First-principles data

With r2SCAN, we obtain for Nb₄Si₃ (Pnma) a formation energy from the elements of -0.66 eV per atom.

With HSE06, we obtain for Li₄AgO₃ (Pmmm) a formation energy from the elements of -1.39 eV per atom.